DFT results

r2SCAN meta-GGA predicts that cubic antiperovskite manganese copper nitride has a bulk modulus of 132 GPa.

r2SCAN meta-GGA predicts that Bi4V2O11 in P-1 has a bulk modulus of 54 GPa.

r2SCAN meta-GGA gives KNp(SO$_4$)$_2$ in P$\bar{1}$, No. 2 a bulk modulus of 53 GPa.

r2SCAN meta-GGA predicts that SrCa$_2$Cu$_2$Ge$_2$ in R$\bar{3}$m, No. 166 has a bulk modulus of 40 GPa.

r2SCAN meta-GGA gives UAsP in P4/nmm, No. 129 a bulk modulus of 89 GPa.

r2SCAN meta-GGA gives Zr$_2$GeSiSe$_2$ in P$\bar{4}$m2, No. 115 a bulk modulus of 106 GPa.

r2SCAN meta-GGA predicts that BaMgGaSn$_2$ in I$\bar{4}$m2, No. 119 has a bulk modulus of 41 GPa.

r2SCAN meta-GGA predicts that MgRhCuAu in Pmmm, No. 47 has a bulk modulus of 145 GPa.

r2SCAN meta-GGA gives BaSr2ZrO5 in Immm a bulk modulus of 110 GPa.

r2SCAN meta-GGA predicts that Y$_4$RuPd$_2$ in R$\bar{3}$m, No. 166 has a bulk modulus of 79 GPa.

r2SCAN meta-GGA predicts that Y$_2$NiPd$_3$Ge$_4$ in P$\bar{4}$m2, No. 115 has a bulk modulus of 125 GPa.

r2SCAN meta-GGA predicts that Mg2RuGa in P63/mmc has a bulk modulus of 92 GPa.